Calculated properties

Compound & Symmetry & Functional & Remark & Result \\
\hline
tetragonal Ag$_{2}$Sc$_{3}$In & P4/mmm, No. 123 & PBEsol & - & elastic constant C33 104.6 GPa; elastic constant C44 57.15 GPa; Poisson's ratio (Hill average) 0.322; longitudinal speed of sound in a polycrystal 4.539 km/s; transverse speed of sound in a polycrystal 2.324 km/s; elastic Debye temperature 284.9 K \\
tetragonal TiGd$_{3}$O & P-4m2, No. 115 & PBEsol & doubtful & elastic constant C33 130.9 GPa; elastic constant C44 49.42 GPa; highest zone-centre vibration of the computed cell 406.8 cm⁻¹; largest spin moment on one atom 6.936 μB; Poisson's ratio (Hill average) 0.264; longitudinal speed of sound in a polycrystal 4.011 km/s \\
tetragonal ZnAg$_{2}$Sc$_{3}$ & P4/mmm, No. 123 & r2SCAN & - & elastic constant C33 115.1 GPa; elastic constant C44 55.88 GPa; Poisson's ratio (Hill average) 0.302; longitudinal speed of sound in a polycrystal 4.842 km/s; transverse speed of sound in a polycrystal 2.579 km/s; elastic Debye temperature 319.1 K \\
hexagonal PdTi$_{2}$N & P6$_{3}$/mmc, No. 194 & PBEsol & - & elastic constant C33 380.1 GPa; elastic constant C44 53.02 GPa; Poisson's ratio (Hill average) 0.338; longitudinal speed of sound in a polycrystal 6.479 km/s; transverse speed of sound in a polycrystal 3.209 km/s; elastic Debye temperature 463.4 K \\
rhombohedral Rh$_{4}$PtIr$_{3}$ & R-3m, No. 166 & HSE06 & - & elastic constant C33 617.4 GPa; elastic constant C44 167.1 GPa; highest zone-centre vibration of the computed cell 245.1 cm⁻¹; energy of mixing from IrRh and PtRh in the R-3m structure 24.09 meV/atom; Poisson's ratio (Hill average) 0.265; longitudinal speed of sound in a polycrystal 5.718 km/s \\
hexagonal Al$_{3}$Cu$_{2}$La & P6/mmm, No. 191 & PBEsol & - & elastic constant C33 183.2 GPa; elastic constant C44 77.43 GPa; Drude plasma energy (mean over directions) 4.373 eV; Drude plasma energy (in the basal plane) 4.511 eV; Drude plasma energy (along c) 4.084 eV; resistivity times mean free path, ρλ (mean over directions) 16.77 10⁻¹⁶ Ω m² \\
hexagonal GaKGe & P6$_{3}$/mmc, No. 194 & PBEsol & - & elastic constant C33 41.59 GPa; elastic constant C44 12.53 GPa; Poisson's ratio (Hill average) 0.204; longitudinal speed of sound in a polycrystal 4.199 km/s; transverse speed of sound in a polycrystal 2.560 km/s; elastic Debye temperature 279.1 K \\
trigonal Sn$_{2}$Ag$_{2}$LaSr & P-3m1, No. 164 & HSE06 & - & elastic constant C33 48.15 GPa; elastic constant C44 25.81 GPa; Poisson's ratio (Hill average) 0.250; longitudinal speed of sound in a polycrystal 3.541 km/s; transverse speed of sound in a polycrystal 2.044 km/s; elastic Debye temperature 222.8 K \\
tetragonal NiHf$_{5}$ & P4/mmm, No. 123 & PBEsol & - & elastic constant C33 156.4 GPa; elastic constant C44 65.83 GPa; Poisson's ratio (Hill average) 0.310; longitudinal speed of sound in a polycrystal 3.773 km/s; transverse speed of sound in a polycrystal 1.978 km/s; elastic Debye temperature 245.0 K \\
CsRbCa2Sb2 & P4mm & PBEsol & - & elastic constant C33 29.11 GPa; elastic constant C44 5.82 GPa; Poisson's ratio (Hill average) 0.287; longitudinal speed of sound in a polycrystal 2.918 km/s; transverse speed of sound in a polycrystal 1.596 km/s; elastic Debye temperature 153.7 K \\
Ta3Mo5 & P4mm & PBEsol & - & elastic constant C33 422.4 GPa; elastic constant C44 89.97 GPa; Poisson's ratio (Hill average) 0.312; longitudinal speed of sound in a polycrystal 5.516 km/s; transverse speed of sound in a polycrystal 2.882 km/s; elastic Debye temperature 380.1 K \\
tetragonal Au$_{3}$Hf$_{2}$ & P4/nmm, No. 129 & PBEsol & - & elastic constant C33 277.8 GPa; elastic constant C44 80.31 GPa; Poisson's ratio (Hill average) 0.333 \\
tetragonal Mg$_{3}$Sc$_{2}$La & P4/mmm, No. 123 & PBEsol & - & elastic constant C33 56.03 GPa; elastic constant C44 43.54 GPa; Drude plasma energy (mean over directions) 2.747 eV; Drude plasma energy (in the basal plane) 2.961 eV; Drude plasma energy (along c) 2.260 eV; resistivity times mean free path, ρλ (mean over directions) 19.65 10⁻¹⁶ Ω m² \\
hexagonal NiHf$_{6}$Ge$_{2}$ & P-62m, No. 189 & PBEsol & - & elastic constant C33 172.1 GPa; elastic constant C44 93.18 GPa; Poisson's ratio (Hill average) 0.291; longitudinal speed of sound in a polycrystal 4.258 km/s; transverse speed of sound in a polycrystal 2.312 km/s; elastic Debye temperature 290.4 K \\
trigonal GaIn$_{2}$Te$_{3}$ & P-3m1, No. 164 & vdW-DF2 & - & elastic constant C33 33.76 GPa; elastic constant C44 9.21 GPa; Poisson's ratio (Hill average) 0.328; longitudinal speed of sound in a polycrystal 2.636 km/s; transverse speed of sound in a polycrystal 1.335 km/s; elastic Debye temperature 137.1 K \\
tetragonal Ga$_{3}$La$_{2}$Ba & P4/mmm, No. 123 & HSE06 & - & elastic constant C33 68.93 GPa; elastic constant C44 31.90 GPa; Poisson's ratio (Hill average) 0.250; longitudinal speed of sound in a polycrystal 3.594 km/s; transverse speed of sound in a polycrystal 2.076 km/s; elastic Debye temperature 223.1 K \\
tetragonal AlInCuLiS$_{4}$ & I-4, No. 82 & PBEsol & - & elastic constant C33 87.57 GPa; elastic constant C44 30.98 GPa; highest zone-centre vibration of the computed cell 423.0 cm⁻¹; Poisson's ratio (Hill average) 0.326; longitudinal speed of sound in a polycrystal 5.128 km/s; transverse speed of sound in a polycrystal 2.609 km/s \\
hexagonal Au$_{2}$ScMgSi$_{2}$ & P-6m2, No. 187 & PBEsol & - & elastic constant C33 146.8 GPa; elastic constant C44 56.12 GPa; Poisson's ratio (Hill average) 0.279; longitudinal speed of sound in a polycrystal 4.799 km/s; transverse speed of sound in a polycrystal 2.658 km/s; elastic Debye temperature 341.7 K \\
tetragonal GaZnHf$_{4}$ & I422, No. 97 & PBEsol & - & elastic constant C33 155.0 GPa; elastic constant C44 64.85 GPa; Drude plasma energy (mean over directions) 3.362 eV; Drude plasma energy (in the basal plane) 2.293 eV; Drude plasma energy (along c) 4.837 eV; resistivity times mean free path, ρλ (mean over directions) 16.49 10⁻¹⁶ Ω m² \\
rhombohedral Ba$_{3}$P$_{2}$S$_{8}$ & R-3m, No. 166 & PBEsol & - & elastic constant C33 76.74 GPa; elastic constant C44 13.95 GPa; Poisson's ratio (Hill average) 0.295; longitudinal speed of sound in a polycrystal 4.246 km/s; transverse speed of sound in a polycrystal 2.290 km/s; elastic Debye temperature 262.5 K \\
tetragonal AlTiN$_{2}$ & I4$_{1}$/amd, No. 141 & PBEsol & - & elastic constant C33 538.0 GPa; elastic constant C44 210.9 GPa; Poisson's ratio (Hill average) 0.206; longitudinal speed of sound in a polycrystal 10.65 km/s; transverse speed of sound in a polycrystal 6.477 km/s; elastic Debye temperature 1029 K \\
trigonal Bi$_{3}$Sb$_{2}$S & P-3m1, No. 164 & PBEsol & - & elastic constant C33 69.32 GPa; elastic constant C44 39.43 GPa; Poisson's ratio (Hill average) 0.363; longitudinal speed of sound in a polycrystal 3.154 km/s; transverse speed of sound in a polycrystal 1.463 km/s; elastic Debye temperature 159.9 K \\
rhombohedral NiCoGe$_{4}$ & R-3m, No. 166 & PBEsol & - & elastic constant C33 199.6 GPa; elastic constant C44 44.47 GPa; Poisson's ratio (Hill average) 0.342; longitudinal speed of sound in a polycrystal 5.031 km/s; transverse speed of sound in a polycrystal 2.468 km/s; elastic Debye temperature 336.2 K \\
tetragonal Pt$_{3}$Ti$_{5}$ & P-4m2, No. 115 & PBEsol & - & elastic constant C33 381.2 GPa; elastic constant C44 74.48 GPa; Poisson's ratio (Hill average) 0.306; longitudinal speed of sound in a polycrystal 5.248 km/s; transverse speed of sound in a polycrystal 2.774 km/s; elastic Debye temperature 372.3 K \\
tetragonal Be$_{2}$SrP$_{2}$ & I4/mmm, No. 139 & PBEsol & - & elastic constant C33 129.1 GPa; elastic constant C44 29.45 GPa; Poisson's ratio (Hill average) 0.262; longitudinal speed of sound in a polycrystal 6.206 km/s; transverse speed of sound in a polycrystal 3.522 km/s; elastic Debye temperature 459.6 K \\
SnC6Si & P3m1 & HSE06 & - & elastic constant C33 677.8 GPa; elastic constant C44 97.79 GPa; Poisson's ratio (Hill average) 0.249; longitudinal speed of sound in a polycrystal 8.988 km/s; transverse speed of sound in a polycrystal 5.199 km/s; elastic Debye temperature 817.9 K \\
tetragonal ordered In$_{0.2}$Ga$_{0.4}$Al$_{0.4}$Sb & I-4m2, No. 119 & PBEsol & - & elastic constant C33 76.09 GPa; elastic constant C44 34.95 GPa; Poisson's ratio (Hill average) 0.269; Vickers hardness (empirical estimate) 4.172 GPa; longitudinal speed of sound in a polycrystal 4.152 km/s; transverse speed of sound in a polycrystal 2.335 km/s \\
rhombohedral MoWTaAs$_{3}$ & R3, No. 146 & PBEsol & - & elastic constant C33 398.1 GPa; elastic constant C44 176.9 GPa; Poisson's ratio (Hill average) 0.264; longitudinal speed of sound in a polycrystal 5.486 km/s; transverse speed of sound in a polycrystal 3.109 km/s; elastic Debye temperature 406.5 K \\
tetragonal InRhHf$_{4}$ & P4/mmm, No. 123 & PBEsol & - & elastic constant C33 143.8 GPa; elastic constant C44 83.51 GPa; Drude plasma energy (mean over directions) 3.724 eV; Drude plasma energy (in the basal plane) 4.266 eV; Drude plasma energy (along c) 2.282 eV; resistivity times mean free path, ρλ (mean over directions) 15.92 10⁻¹⁶ Ω m² \\
tetragonal In$_{2}$AgTi$_{2}$Zr & I4/mmm, No. 139 & PBEsol & - & elastic constant C33 155.9 GPa; elastic constant C44 81.95 GPa; Poisson's ratio (Hill average) 0.305; longitudinal speed of sound in a polycrystal 4.806 km/s; transverse speed of sound in a polycrystal 2.547 km/s; elastic Debye temperature 319.4 K \\
Ti2N2O & I4/mmm & PBEsol & - & elastic constant C33 255.6 GPa; elastic constant C44 28.66 GPa; Poisson's ratio (Hill average) 0.387 \\
trigonal HfTa$_{2}$Si$_{3}$C$_{6}$ & P3m1, No. 156 & PBEsol & - & elastic constant C33 365.5 GPa; elastic constant C44 10.51 GPa; Poisson's ratio (Hill average) 0.385 \\